Task: estimate the DFT (PBEsol) result for Si2GeC in P-4m2 (remark: doubtful: the cell and its end members may not have kept one structure).
Answer: mixing energy relative to SiGe and SiC in the F-43m structure 436.7 meV/atom